Formula, Space group, Method, Result
RuRb₂Te₃O₁₂, R-3m, r2SCAN, magnitude of CQ(Ru) 170 MHz; highest Ru NQR frequency 51.1 MHz; principal component of the electric field gradient at the tellurium site -17.1 ×10²¹ V/m²; EFG asymmetry parameter η at the Te site 0.17
Sn₄TaTi, I4/mcm, r2SCAN, plasma energy 3.59 eV; rms Fermi velocity ⟨v_F²⟩^(1/2) 4.10 ×10⁵ m/s; electrical resistivity times electron MFP 17.4 ×10⁻¹⁶ Ω m²; lowest Drude plasma frequency 3.22 eV; ħω_p (max) 4.23 eV; resistivity–mean free path product along the best axis 13.3 ×10⁻¹⁶ Ω m²